## AlGaGe2Pt2 (P-4m2, No. 115)
RPA@r2SCAN results
energy of mixing ΔE_mix (reference states: PtAlGe and PtGaGe, both in space group F-43m): -2.633 meV atom⁻¹